First-principles data

* TiO2(101) (anatase, clean surface), surface Ti atom (bonded to 5 O, and to N of the adsorbate; 0.6 Å below the adsorbate-free surface's top heavy atom; one of 3 alike) beside the adsorbed product of the step Ta(NMe2)5 → Ta(NMe2)4* + NMe2*, adsorption density 0.86 nm⁻²: r2SCAN ΔSCF on r2SCAN+rVV10 geometries (remark: its lab check passed, but had no case like this; its calibration, in a metal, may not carry over; the product may have lower forms; less sure, as electrons probably drifted into a level that the hole pulls down; less sure for a transition metal in a compound) E_B(Ti 2p3/2) (adsorbate-free surface E_vac = 0, calibrated to one experimental line) 463.04 eV
* pristine TiN(100), surface Ti atom (bonded to 5 N, and to F of the adsorbate; level with the adsorbate-free surface's top heavy atom; one of 4 alike) beside intact adsorbed TiF4, adsorption density 0.86 nm⁻²: PBEsol ΔSCF on r2SCAN+rVV10 geometries (remark: its lab check passed, but had no case like this; its calibration, in a metal, may not carry over) Ti 2p3/2 binding energy (referenced to the Fermi level, calibrated to one measured line) 454.92 eV
* bare Ti(0001), surface Ti atom (bonded to 9 Ti, and to Cl of the adsorbate; level with the adsorbate-free surface's top heavy atom; one of 5 alike) beside the adsorbed product of the step WCl5 → WCl4* + Cl*, coverage 0.84 per nm²: PBEsol ΔSCF on r2SCAN+rVV10 geometries (remark: its lab check passed, but had no case like this; the product may have lower forms) Ti 2p3/2 binding energy (referenced to the Fermi level, calibrated to one measured line) 453.76 eV, Ti 2p3/2 binding energy shift relative to the substrate peak 0.02 eV